Within r²SCAN, Zn_Hf in ordered Hf0.5Zr0.5O2 (P2_1) (an ordered alloy) is found to have a distance between Zn and its nearest neighbor O in the +2 charge state of 1.94 Å and an off-center displacement of Zn (charge state +2) of 0.47 Å.